Calculated properties

NiPr2BaO5 (Immm, No. 71) by r2SCAN+U → mean Bader atomic volume of barium 24.3 Å^3, mean Bader atomic volume of praseodymium 17.0 Å^3, mean Bader atomic volume of nickel 8.9 Å^3, mean Bader atomic volume of oxygen 13.9 Å^3